DFT results

Q: What does DFT (LDA) give for Ba2CrNbS4O2 [I4/mmm] (remark: not the ground state; doubtful: it includes the strain energy of another functional's geometry)?
A: The ΔE_mix vs. Fm-3m Ba2CrNbO6 and Fm-3m Ba2CrNbS6 is 74.82 meV per atom.